First-principles data

When NpCs2Se3 (C2/m) is calculated with r2SCAN+rVV10, the sizes of spin moments (with spin-orbit coupling, Np) is 2.92 μB. We ran r2SCAN on Co2ZrSiB (I4mm) and found that its elastic constant (C11) is 382 GPa, its elastic constant (C12) is 155 GPa, its elastic constant (C13) is 145 GPa, its elastic constant (C33) is 338 GPa, its elastic constant (C44) is 161 GPa and its elastic constant (C66) is 186 GPa. We ran r2SCAN on Ag6AtCl5 (C2/m) and found that its electron density of states mass is 0.24 m_e, its effective density of conduction states at 300 K is 2.9e+18 per cm³, its distance to the next conduction band is 2.73 eV, its hole mass is 0.96 m_e, its hole density of states mass is 2.0 m_e and its effective density of valence states at 300 K is 7e+19 per cm³. When CuIr4B3 (Pmmm) is calculated with r2SCAN, the reflectance (450 nm) is 47 %, the reflectance (550 nm) is 46 %, the reflectance (633 nm) is 46 % and the reflectance (650 nm) is 46 %.